CaCoZn3 in Cmcm
functional: r2SCAN
remark: metallic, and in good metals electrons carry most of the heat
bulk-to-shear modulus ratio: 2.56
longitudinal sound velocity: 4.27 km/s
shear wave velocity: 2.16 km/s
mean sound velocity vm: 2.43 km/s
T_Debye: 281 K
minimal lattice thermal conductivity (k_min): 0.72 W/(m K)

C8H6Cl2CuN2 in C2/m, #12
functional: r2SCAN+rVV10
bulk-to-shear modulus ratio: 2.46
longitudinal sound velocity: 4.02 km/s
shear wave velocity: 2.07 km/s
mean sound velocity vm: 2.31 km/s
T_Debye: 312 K
minimal lattice thermal conductivity (k_min): 0.93 W/(m K)